Computed values

An O atom (in C5H5FeO3; bonded to 2 O) of the adsorbed product of the step O-Fe(C5H5)* + O3 → O-Fe(C5H5O3)* (earlier: FeCp2 binds at O-H and loses Cp as CpH) on α-cristobalite SiO2(101) with 4.9 single silanols per nm² (coverage 0.61 per nm²) was studied in HSE06 ΔSCF on r²SCAN+rVV10 geometries (remark: not checked against measurements; the product may have lower forms; less sure, as electrons probably drifted into a level that the hole pulls down), where its O 1s binding energy shift referenced to O bonded to 2 O in the free O3 molecule equals -7.10 eV.